Formula & System & Theory & ZPE correction to the activation barrier, relative to the adsorbed state [eV] & Zero-point correction to E_TS, with the separated reactants as the zero of energy [eV] & ΔE_ZPE of adsorption, prior to reaction [eV] & Zero-point energy correction to the reaction energy from the separated reactants to the separated products [eV] \\
\hline
H-passivated Si(110), one H per top Si & reaction Si-H* + SiMe3(NMe2) → Si-SiMe3* + HNMe2 (ligand exchange on a hydrogen-ended surface), slab model with a 1.25 nm² lateral cell & r2SCAN+rVV10 & 0.10 & 0.10 & 0.00 & 0.11 \\